DFT results

| formula | case | functional | remark | result |
|---|---|---|---|---|
| reaction Ru(EtCp)(dmpd)* → Ru(CH3C(CH2)CHC(CH2)CH2)(EtCp)* + H* on Ru(10-15) precovered with 5.9 O per nm² | 1.69 nm² cell, dmpd: 2,4-dimethylpentadienyl | harmonic transition-state theory on r2SCAN+rVV10//rev-vdW-DF2 | the same calculation in rev-vdW-DF2 missed its lab check on clean surfaces' barriers; the layer rearranges into a higher form than its reference, and a lower one may exist; the search may have missed a lower arrangement of the layer; may be too fast, as any rise to the separated fragments isn't counted | log10 of the forward rate constant in s⁻¹ (200 °C) 2.5; log10 of the forward rate constant in s⁻¹ (300 °C) 4.2; log10 of the forward rate constant in s⁻¹ (400 °C) 5.5 |
| the reaction (EtCp)* + O* → cyclo[C(CH2CH2)CHCHCHCH]* + OH* on Ir(100) | - | harmonic transition-state theory on r2SCAN+rVV10//rev-vdW-DF2 | the same calculation in rev-vdW-DF2 missed its lab check on barriers | log10 of the forward rate constant in s⁻¹ (200 °C, per site at unit coverages) 4.1; log10 of the forward rate constant in s⁻¹ (300 °C, per site at unit coverages) 5.4; log10 of the forward rate constant in s⁻¹ (400 °C, per site at unit coverages) 6.3; log10 of the backward rate constant in s⁻¹ (300 °C, per site at unit coverages) 0.9 |
| decomposition HCOOH* → HCO* + OH* at 1.9 (EtCp) nm⁻² precoverage on Rh(111) | in-plane cell area 1.57 nm² | harmonic transition-state theory on RPBE//rev-vdW-DF2 | the reactant is unbound in this method, so this means little | log10 of the forward rate constant in s⁻¹ (200 °C) 9.5; log10 of the forward rate constant in s⁻¹ (300 °C) 10.0; log10 of the forward rate constant in s⁻¹ (400 °C) 10.4 |